DFT results

cubic HoIr [Pm-3m] by r²SCAN -> permittivity at 633 nm (ε1) -9.9, permittivity at 633 nm (ε2) 12
Sr2Cu5Zn4 [Fmmm] by r²SCAN -> permittivity at 633 nm (ε1) -14, permittivity at 633 nm (ε2) 11
hexagonal GdFe4B [P6/mmm] by r²SCAN -> permittivity at 633 nm (ε1) -0.05, permittivity at 633 nm (ε2) 25
Y5Ru4Rh [P4/mmm] by r²SCAN -> permittivity at 633 nm (ε1) -2.0, permittivity at 633 nm (ε2) 12